With DFT (r2SCAN), we obtain for F6 K4 Na1 (R-3c) a formation energy from the elements of -2.64 eV per atom.
With r2SCAN+U+rVV10, we obtain for Cu5RhBr12 (C2/m) a Fermi-level density of states of 0.21 per eV per atom.
With r2SCAN+U+rVV10, we obtain for Fe3(PO4)2·8H2O (C2/m) a net magnetic moment μ of 0.11 μB/atom.
With r2SCAN+rVV10, we obtain for Cl3 Sn1 Tl1 (R-3) a mean atomic volume of 31.3 Å3/atom.
Calculations on Cr1 N2 Zn1 (I-42d) with DFT (r2SCAN) yield a reflectance dip wavelength of 430 nm and a reflectivity at the dip wavelength of 23 %.
Calculations on Cr1 F8 Li2 Tl1 (Cmmm) with hybrid DFT (HSE06) yield a calculated energy gap of 3.45 eV.
Calculations on Co3 Pt12 V1 (P4/mmm) with DFT (r2SCAN) yield a vanadium 3d density of states at the Fermi energy per eV per vanadium atom of 1.55, a cobalt 3d density of states at the Fermi energy per eV per cobalt atom of 0.53 and a platinum 5d density of states at the Fermi energy per eV per platinum atom of 0.84.
Calculations on Ag2 As1 Mg1 Se4 (I-4) with r2SCAN+rVV10 yield a real dielectric function ε_1(633 nm) of 6.5 and an Im(ε) at 633 nm of 7.2.
Calculations on vacancy-ordered double perovskite Cs2TeBr6 with r2SCAN+rVV10 yield a number of 5p electrons per cesium atom in filled states of 6.0, a normalized first moment of the occupied Cs 5p projected density of states about the VBM of -6.95 eV, a number of 5s electrons per tellurium atom in filled states of 2.0, a normalized first moment of the occupied Te 5s projected density of states about the VBM of -10.84 eV, a number of 5p electrons per tellurium atom in filled states of 2.9 and a number of 4p electrons per bromine atom in filled states of 5.4.
With r2SCAN+U shifted to the HSE06 gap, we obtain for Mo1 O6 Sr2 Y1 (C2/m) a RI at 589 nm (vibration direction 23° from b) of 2.19, a principal refractive index at 589 nm (35° from a) of 2.20 and a n(589 nm) at 62° from c of 2.27.
With DFT (r2SCAN), we obtain for La5 Mg1 Sc2 (I4mm) a volume-normalised absorption cross-section of a small spherical particle in water over 400–700 nm of 15 μm²/μm³ and a volume-normalised absorption cross-section of a small spherical particle in water over 700–1350 nm of 3.2 μm²/μm³.
With DFT (r2SCAN), we obtain for Mg4 Zn5 Zr1 (P4/mmm) a CIE 1976 lightness of 88, an a* of 1, a b* value of 2 and a C*_ab of 2.
Calculations on As1 Ba1 Fe2 P1 (I4mm) with DFT (r2SCAN) yield a Fe–P nearest-neighbor distance of 2.33 angstrom, a Fe–As nearest-neighbor distance of 2.43 angstrom and a Ba–P nearest-neighbor distance of 3.40 angstrom.
Calculations on O12 Tb5 V2 (P-1) with r2SCAN+U shifted to the HSE06 gap yield a principal refractive index at 589 nm (20° from a) of 1.03, a n(589 nm) at 20° from c of 2.16 and a refractive index at 589 nm normal to the ac plane of 2.38.
Calculations on F10 K4 Mn3 (I4/mmm) with r2SCAN+U yield an energy offset ΔE to the next same-spin valence band of 0.00 eV.
Calculations on Al1 Fe1 Mg1 O4 (P4_122) with r2SCAN+U yield an average electron effective mass of 11.00 mₑ.
With DFT (r2SCAN), we obtain for BaNiCuSi (P63mc) a Drude plasma frequency of 4.63 eV, a root-mean-square Fermi velocity of 5.93 ×10⁵ m/s, a λ × ρ_0 of 14.9 ×10⁻¹⁶ Ω m², a lowest plasma frequency ω_p of 1.51 eV, a plasma frequency along the direction where it is highest of 5.57 eV and a ρλ product along the best axis of 10.5 ×10⁻¹⁶ Ω m².
With DFT (r2SCAN), we obtain for Sc3 Sn1 (Pmmn) a ρλ product along the least favorable axis of 63.0 ×10⁻¹⁶ Ω m².
Calculations on Mn2 O4 Sn1 (Pbam) with r2SCAN+U yield an energy offset ΔE to the next same-spin valence band of 0.00 eV.
With r2SCAN+U+rVV10, we obtain for Cl6 Tl2 V1 (I4/mmm) a Curie temperature of 2.4 K, a magnetic transition temperature (MFA) of 4.8 K, a Curie–Weiss temperature of 4.8 K, a magnon bandwidth of 8.9 meV, a D_sw of 7.3 meV Å² and an exchange constant A of 0.01 pJ/m.
Calculations on N7 Ru2 Sr5 (P-1) with DFT (r2SCAN) yield a hole effective mass at 7° from [1−10] of 3.8 mₑ, a hole effective mass at 19° from [110] of 5.2 mₑ and a hole effective mass at 13° from the c* axis of 10 mₑ.
With r2SCAN+rVV10, we obtain for ZnBr2·2H2O (Immm) an average electron effective mass of 0.38 mₑ.
Calculations on Ca5Ge2P (I4/mcm) with DFT (r2SCAN) yield a volume scaling exponent of the magnetic moment of -0.13 and a bulk modulus under hydrostatic loading of 43.9 GPa.
With DFT (r2SCAN), we obtain for Au6 Pd1 Sc1 (C2/m) an Im ε_inter at ħω = 0.5 eV of 84, an Im ε_inter at ħω = 0.75 eV of 51, an Im ε_inter at ħω = 1 eV of 31, an Im ε_inter at ħω = 1.25 eV of 19, an Im ε_inter at ħω = 1.5 eV of 19 and an Im ε_inter at ħω = 2 eV of 15.